Calculated properties

Formula & Space group & Method & Result \\
\hline
TiW$_{2}$MoS$_{2}$Se$_{6}$ & Pmm2, no. 25 & r2SCAN+D3(BJ) & mean Ti–neighbor distance (6 nearest neighbors) 2.474 angstrom \\
SnTiMoS$_{5}$Se & Cm, no. 8 & r2SCAN+rVV10 & mean Ti–neighbor distance (6 nearest neighbors) 2.444 angstrom; mean Mo–neighbor distance (6 nearest neighbors) 2.451 angstrom \\
Pb2HfTiSe6 & P-1 & r²SCAN & mean Ti–neighbor distance (6 nearest neighbors) 2.592 angstrom \\
Mg3HfTi2N6 & C2/m & r²SCAN & mean Ti–neighbor distance (6 nearest neighbors) 2.103 angstrom \\
Mg$_{3}$ZrTi$_{2}$N$_{6}$ & C2/m, no. 12 & HSE06 & mean Ti–neighbor distance (6 nearest neighbors) 2.093 angstrom; mean Zr–neighbor distance (6 nearest neighbors) 2.172 angstrom \\
Y$_{3}$Zr$_{2}$TiN$_{6}$ & C2/m, no. 12 & r²SCAN & mean Ti–neighbor distance (6 nearest neighbors) 2.242 angstrom; mean Zr–neighbor distance (6 nearest neighbors) 2.278 angstrom \\